Computed values

| Crystal | Symmetry | Functional | Remark | Effective mass of electrons [m_0] |
|---|---|---|---|---|
| zirconium germanate | P$\bar{4}$m2 | PBE | - | 0.25 |
| FeRbBr$_{4}$ | P4/mmm | PBEsol | doubtful: the gap is so narrow that the bands may be inverted | 2.11 |